Computed values

Calculations on Ga8CoY2 (P4/mmm) (r2SCAN structure) with r2SCAN+SOC + Boltzmann transport with a constant mean free path (remark: the same calculation in r2SCAN missed its lab check; so anisotropic that a polycrystal's value can lie far from the mean) yield a nH(295 K) from the magnitude of the mean Hall coefficient of 2.10 ×10²² cm⁻³ and a Hall mobility at 295 K divided by the mean free path in nm of 2.04 cm²/Vs.
Calculations on Ga2Au3Rb (Pnma) (r2SCAN structure, axes b < c < a) with r2SCAN+SOC + Boltzmann transport with a constant mean free path (remark: the same calculation in r2SCAN missed its lab check; so anisotropic that a polycrystal's value can lie far from the mean) yield a nH(295 K) from the magnitude of the mean Hall coefficient of 0.920 ×10²² cm⁻³ and a Hall mobility at 295 K divided by the mean free path in nm of 2.08 cm²/Vs.